Computed values

Formula; Space group; Case; Theory; Result
Nb₂Se₉; P1̄; substitutional N on the Se site, 2i site, fractional coordinates 0.08, 0.84, 0.17, growth regime where this defect forms most readily; r2SCAN+rVV10 with HSE06 band edges; "formation energy with Fermi level at valence band top (charge +1) 2.35 eV; formation energy with Fermi level at valence band top (charge 0) 2.78 eV; formation energy with Fermi level at valence band top (charge -1) 3.82 eV"
chalcopyrite copper indium telluride; -; interstitial H atom, in the growth environment that most promotes this defect; r2SCAN+rVV10 with HSE06 band edges; "formation energy with Fermi level at valence band top (charge +1) 1.47 eV; formation energy with Fermi level at valence band top (charge -1) 2.52 eV"